First-principles data

L12 PdAu3 (Pm-3m)
functional: r2SCAN
remark: doubtful: it includes the strain energy of another functional's geometry
ΔE_mix vs. Fm-3m Pd and Fm-3m Au: -87.38 meV atom⁻¹